Task: estimate the r2SCAN result for rhombohedral P2 Sb1 Sn1 (space group R$\bar{3}$m).
Answer: E$_{form}$ 0.09 eV per atom

Task: estimate the r²SCAN+rVV10 result for trigonal Cl1 Ge1 Si1 (space group P$\bar{3}$m1).
Answer: E$_{form}$ -0.56 eV per atom

Task: estimate the r2SCAN result for cubic intermetallic ScFeZn$_{4}$ (space group F$\bar{4}$3m).
Answer: interband part of Im ε(ω) at a photon energy of 3 eV 16 and interband part of Im ε(ω) at a photon energy of 5 eV 11

Task: estimate the r2SCAN result for tetragonal intermetallic MgPd$_{6}$Pt$_{2}$ (space group P4$_{2}$/mnm).
Answer: interband part of Im ε(ω) at a photon energy of 3 eV 11 and interband part of Im ε(ω) at a photon energy of 5 eV 5.1

Task: estimate the r²SCAN+U result for orthorhombic PbMgNiO$_{4}$ (lead magnesium nickel oxide) (space group Imma).
Answer: main component V$_{zz}$ of the EFG tensor at Pb -20.3 ×10²¹ V/m², η$_{Q}$(Pb) 0.42, main component V$_{zz}$ of the EFG tensor at Mg -0.20 ×10²¹ V/m², η$_{Q}$(Mg) 0.29, modulus of the magnesium nuclear quadrupole coupling e²Qq/h 0.970 MHz and highest Mg NQR frequency 0.286 MHz

Task: estimate the r2SCAN result for trigonal intermetallic Sr$_{2}$In$_{7}$ (space group P$\bar{3}$m1).
Answer: interband part of Im ε(ω) at a photon energy of 0.5 eV 96, interband part of Im ε(ω) at a photon energy of 0.75 eV 65, interband part of Im ε(ω) at a photon energy of 1 eV 40, interband part of Im ε(ω) at a photon energy of 1.25 eV 40, interband part of Im ε(ω) at a photon energy of 1.5 eV 32 and interband part of Im ε(ω) at a photon energy of 2 eV 19

Q: What does r2SCAN give for CaRhSn5 (space group P4/mmm)?
A: The computed band gap is 0.00 eV.

Q: What does r2SCAN give for Y2MnCoSi2 (space group P-4m2)?
A: The mean Bader effective charge Q$_{B}$ of Y is 1.53 e, the mean Bader effective charge Q$_{B}$ of Mn is 0.28 e, the mean Bader effective charge Q$_{B}$ of Co is -0.45 e and the mean Bader effective charge Q$_{B}$ of Si is -1.45 e.

Task: estimate the r²SCAN + SOC result for LiMgCl3 (space group C2/m).
Answer: r2SCAN band gap with spin-orbit coupling 6.47 eV

Q: What does r2SCAN give for LiMgAl3H12 (space group P21/c)?
A: The E$_{form}$ is -0.13 eV per atom.

Q: What does r²SCAN+rVV10 give for monoclinic Bi1 Se1 Te1 (space group C2/m)?
A: The energy above hull (E$_{hull}$) is 52 meV/atom, the energy of cohesion is 2.86 eV per atom, the mass per unit volume is 7.00 g/cc and the ΔH$_{f}$ (incl. SOC) is -0.195 eV per atom.

Q: What does r2SCAN give for SrPdPtSn (space group R3m)?
A: The elastic stiffness constant C$_{11}$ is 155 GPa, the elastic stiffness constant C$_{12}$ is 74.5 GPa, the elastic stiffness constant C$_{13}$ is 29.8 GPa, the elastic stiffness constant C$_{33}$ is 81.0 GPa, the elastic stiffness constant C$_{44}$ is 17.0 GPa and the elastic stiffness constant C$_{14}$ is -1.2 GPa.

Task: estimate the r²SCAN+rVV10 result for orthorhombic CsCeMnSe$_{3}$ (cesium cerium manganese selenide) (space group Cmcm).
Answer: effective mass of electrons 7.80 m₀

Task: estimate the r2SCAN result for rhombohedral intermetallic ScPd$_{2}$In$_{2}$ (space group R$\bar{3}$m).
Answer: interband part of Im ε(ω) at a photon energy of 3 eV 16 and interband part of Im ε(ω) at a photon energy of 5 eV 8.3

Q: What does r2SCAN give for Sr2TaNiS5 (space group P21)?
A: The magnetization M is 0.00 μB/atom.

Task: estimate the r2SCAN result for Fe5Si3 (space group Im-3m).
Answer: real part of the dielectric constant at a wavelength of 633 nm 14 and imaginary relative permittivity (2nk) at 633 nm 35